Simulation summary

compound  symmetry  system  method  remark  result
diamond-cubic Ge  Fd-3m  diffusion of interstitial Zn, path: the lowest for long-range travel, charge +2  PBEsol  the same calculation in r2SCAN missed its lab check  lowest principal value of the migration dipole tensor, P_saddle − ⟨P_ground⟩ with the ground state averaged over its orientations (positive when it dilates the lattice) 0.6 eV; ΔP_2 (ΔP_1 ≤ ΔP_2 ≤ ΔP_3), principal values of the saddle-point elastic dipole minus the orientation-averaged ground-state dipole, positive = expansive 2.1 eV; maximum eigenvalue of the elastic dipole difference P_saddle − ⟨P_gs⟩, with ⟨ ⟩ the average over orientations (positive = expansive) 2.1 eV
beta-Ga2O3  -  Si_Ga-O_i associate, charge 0, spin 1/2, on the Ga site with 4 O at a mean 1.84 Å, about C1 symmetry, nucleus: Si with 5 O at 1.69 to 1.76 Å, part of the defect, 1.7 Å from the atom with the most spin  DD-PBE0 on HSE06 geometries  this charge is never the stable one; the isotropic part lacks core polarization  ²⁹Si isotropic hyperfine coupling constant 37.6 MHz; A_dip(²⁹Si) (A∥ = A_iso + 2A_dip) -1.42 MHz